Simulation summary

With r2SCAN-D4//ωB97X-D3(BJ), we obtain for the gas-phase DEA reaction AlClBr₂ + e⁻ → AlBr₂⁻ + Cl (remark: not checked against measurements) a thermochemical threshold at 0 K of 2.55 eV.